ZrC (Fm-3m), Os_Zr center by r²SCAN → Bader charge of Os 0.77 e, magnetic moment of Os 0.41 μB, relaxation volume -8.1 Å³, shortest Os-C distance 2.29 Å
TiSi (Pnma), osmium diffusion via vacancies, on the Ti site, paired with a V_Ti, axes b < c < a by r²SCAN → Bader charge of Os (in the lowest state) -0.97 e, magnetic moment of Os (in the lowest state) 0 μB, relaxation volume (in the lowest state) -7.1 Å³, shortest Os-Si distance (in the lowest state) 2.47 Å